* OH/θ-CuAl$_2$(101) (Al/Cu-terminated), surface cell area 1.41 nm²: rev-vdW-DF2 (remark: the surface itself rearranges) WF at 8.5 per nm² 3.27 eV, layer-averaged Bader charge of the adsorbates at a surface density of 8.5 nm⁻² -0.93 e